Calculated properties

Crystal & Symmetry & Method & Isochoric specific heat at 298 K [J/(g K)] \\
\hline
zirconium trichloride & C2/m & r²SCAN+rVV10 & 0.466 \\